Calculated properties

Calculations on the bond scission CH$_{3}$OH(a) → CH$_{3}$O(a) + H(a) on Mo(321) with an ethylbenzene adlayer of 1.2 molecules/nm² (1.67 nm² cell, PhEt: ethylbenzene) with optB88-vdW//rev-vdW-DF2 (remark: the same calculation in rev-vdW-DF2 missed its lab check on clean surfaces' barriers; any barrier to entering the layer is left out) yield an apparent activation energy relative to the gas-phase reactant of -0.70 eV.
With r²SCAN+rVV10//rev-vdW-DF2, we obtain for the reaction HCl* → Cl* + H* on Ru(0001) precovered with 6.9 Cl per nm² (1.02 nm² cell) (remark: the same calculation in rev-vdW-DF2 missed its lab check on clean surfaces' barriers; any barrier to entering the layer is left out; the saddle is mainly another motion than the bond's breaking) an apparent activation energy relative to the gas-phase reactant of -0.04 eV.
With rev-vdW-DF2, we obtain for Rh(hfac)(CO)$_{2}$(ads) → Rh(CF$_{3}$C(O)CC(CF$_{3}$)O)(CO)$_{2}$(ads) + H(ads) on Rh(111) bearing 23.5 B atoms per square nanometre (1.57 nm² cell, hfac: hexafluoroacetylacetonate) (remark: this method missed its lab check on clean surfaces' barriers; the layer has a lower arrangement that the search missed; the barrier may be too high, as the path starts above the reactants' lowest state; the surface itself rearranges; the layer rearranges into a higher form than its reference, and a lower one may exist; the search may have missed a lower arrangement of the layer; only an estimate, as no saddle converged) an apparent activation energy relative to the gas-phase reactant of -1.40 eV and a ΔE$_{a}$,app (covered − clean), with gas-phase reference states of 0.62 eV.